Q: What does PBEsol give for Sc₄SiGeO₁₀ [I4̄m2]?
A: The volume is 12.7 Å³ per atom.

Task: estimate the r2SCAN result for Al₃Ir₆Y₂B [P6̄m2].
Answer: volume 16.1 Å³ per atom

Q: What does SevenNet-l3i5 (machine-learned potential) give for Ir₇Ge [Fm3̄m]?
A: The volume is 14.5 Å³ per atom.

Task: estimate the r2SCAN+D3(BJ) result for C6N6Te3 [P21/m].
Answer: volume 16.3 Å³ per atom